compound  symmetry  system  functional  remark  result  measured
tetragonal Fe2PtNi9  P4/mmm  -  DFT (r2SCAN)  -  magnetic moment per atom 1.08 μB per atom  -
InGaSe2  P-3m1  sheet, 1 layer  PBE0@PBE  -  calculated minimum direct band gap 3.115 eV  -
Sn2Ge2Se2TeS  Pm  -  DFT (LDA)  -  cell volume per atom 24.1 Å³/atom  -
B1 PbTe  -  bismuth incorporated on the tellurium sublattice (Bi_Te), 1 in 16  DFT-PBE  doubtful: it includes the strain energy of another functional's geometry  ΔE_sub 1.47 eV  -
monoclinic Mg4ZnO5(100) surface  C2/m  17.2 Å film  DFT (r2SCAN)  -  calculated E_gap 0.61 eV  -
monoclinic TiTaNbC3  P2/m  neutral titanium vacancy (V_Ti), 24-atom cell  optB88-vdW  -  electronic density of states near the Fermi level (within about 0.4 eV) 0.281 states/eV per atom  -
trigonal InAl5N6  P3m1  oxygen incorporated on the nitrogen sublattice (O_N) (site 2 of 6), 16.7% O  hybrid DFT (HSE06)  -  calculated energy gap between occupied and unoccupied states 0.000 eV  -
rhombohedral B2CS  R3m  neutral sulfur antisite on the carbon site (S_C), 28-atom cell  DFT-PBEsol  -  average nearest-neighbor outward relaxation at the defect site 0.269 Å; greatest distance moved by any host atom 0.280 Å  -
TiTaC2  R-3m  neutral N interstitial, 28-atom cell  DFT-PBEsol  -  greatest distance moved by any host atom 0.166 Å  -
monoclinic Co2Al5(100) surface  C2/m  12.6 Å film  DFT-PBE  -  electron work function 4.31 eV  -
trigonal TiVRuC  P-3m1  iridium incorporated on the ruthenium sublattice (Ir_Ru), 12.5% Ir  DFT (LDA)  -  electronic density of states near the Fermi level (within about 0.4 eV) 0.702 states/eV per atom  -
triclinic AlGaO3  P-1  lead incorporated on the aluminum sublattice (Pb_Al), 1 in 6  DFT-PBE  doubtful: it includes the strain energy of another functional's geometry  ΔE_sub 7.33 eV  -
NbPS  Immm  neutral S-on-Nb antisite, 30-atom cell  DFT-PBEsol  -  electronic density of states near the Fermi level (within about 0.4 eV) 0.375 states/eV per atom  -
monoclinic VSnSe4  P2/m  2D sheet, 2 layers  r2SCAN+D3(BJ)  -  magnetic moment per atom 0.18 μB per atom  -
GaAl2N3  Cm  -  DFT (r2SCAN)  -  a-axis lattice constant 11.47 Å; b 3.133 Å; c lattice constant 7.415 Å  -
monoclinic TiPdSi2(010) surface  P2_1/m  5.3 Å film  DFT-PBE  -  calculated E_gap 0.00 eV  -
B27 TiSi(100) surface  -  16.3 Å film  rev-vdW-DF2  -  electronic density of states near the Fermi level (within about 0.2 eV) 0.538 states/eV per atom  -
CuAu-I GaAlAs2  -  -  DFT-PBE  -  a-axis lattice constant 4.058 Å; c lattice constant 5.733 Å; ρ 4.336 g/cm3; mean NN distance 2.482 Å; average distance from As to its 4 nearest neighbors 2.484 Å  -
Heusler MnCo2Si  -  neutral manganese vacancy (V_Mn), 32-atom cell, from the pure elements  PET-OMat-S (machine-learned potential)  -  formation energy 1.23 eV  -
orthorhombic CoWP(001) surface  Pnma  6.7 Å film  DFT (LDA)  -  electron work function 4.55 eV  -
rhombohedral ScZnAlO4  R3m  -  DFT (r2SCAN)  -  me* 0.43 m_0  -
B2 YAu  Pm-3m  -  revPBE  -  electronic density of states near the Fermi level (within about 0.2 eV) 0.601 states/eV per atom; mean Fermi speed 6.054 10⁵ m/s  -
Sc4InN5  C2/m  -  r2SCAN+D3(BJ)  -  calculated minimum direct band gap 1.662 eV  -
WTiTeSe3  -  sheet  DFT (r2SCAN)  -  electronic density of states near the Fermi level (within about 0.4 eV) 0.466 states/eV per atom  -
3R-CaSi2  R-3m  nickel incorporated on the silicon sublattice (Ni_Si), under -1.2% of biaxial strain in the (0001) plane, 1 in 32  DFT (r2SCAN)  -  ΔE_sub 1.23 eV  -
monoclinic Sn3S2Se4  Cm  antimony incorporated on the sulfur sublattice (Sb_S) (site 1 of 2), 1 in 6  PBE+D3(BJ)  -  a-axis lattice constant 13.20 Å; b 3.842 Å; c lattice constant 8.787 Å; average nearest-neighbor distance at the 3-coordinate dopant site 2.926 Å; lattice volume change on a per-atom basis -0.523 %  -
monoclinic InGaS3(001) surface  C2/m  7.0 Å film  DFT-PBEsol  doubtful: a label or description may not fit the structure that was computed  surface energy σ 0.49 J/m^2  -
trigonal SnSi3C2Ge2(11-20) surface  P3m1  5.5 Å film  DFT-PBE  -  electronic density of states near the Fermi level (within about 0.2 eV) 0.456 states/eV per atom  -
monoclinic YSc3InN5  Cm  neutral nitrogen vacancy (V_N) (next to 1 In and 5 Sc), 30-atom cell, from the pure elements  SevenNet-0 (machine-learned potential)  -  formation energy 3.51 eV  -
InTe  Fm-3m  -  DFT (r2SCAN)  -  electronic density of states near the Fermi level (within about 0.4 eV) 0.398 states/eV per atom  -
orthorhombic TiSiO4(100) surface  Cmmm  9.4 Å film  DFT-PBE  -  surface energy σ 0.70 J/m^2  -
orthorhombic tridymite (SiO2)  C222_1  (110) face, 8.8 Å film  DFT-PBE  -  surface energy σ 1.49 J/m^2  SiO2 (amorphous): mean surface energy 0.26 J/m² (siloxane (Si-O-Si) surface)